DFT results

(001) C16H12N2ClF surface in P-1
functional: the study of adsorption in HSE06+D4 (starting from r2SCAN's structures)
HSE06-D4 adsorption energy of H2O: -0.27 eV